GGA-PBEsol predicts that (111)-oriented silicon with 66.7% H and 33.3% As surface coverage (remark: counted from the hydrogen-terminated face) has a change in surface stress (Δf) of 1.19 N/m. LDA gives the 1:1:1 Br/Cl/NC-terminated Si(111) surface (ε = +3%) (remark: counted from the hydrogen-terminated face) a change in surface stress (Δf) of 0.0250 N/m.